Calculated properties

| Crystal | System | Theory | Wiberg bond index (WBI) for Sn–N(ammonia) | Lowest Sn–OH2 Wiberg bond index | Maximum tin–water bond order (Wiberg) |
|---|---|---|---|---|---|
| [Sn(NH3)(H2O)5]²⁺ in aqueous solution | distorted pentagonal pyramidal, singlet | ωB97M-V/SMD//B3LYP-D4 with no outer waters | 0.48 | 0.19 | 0.21 |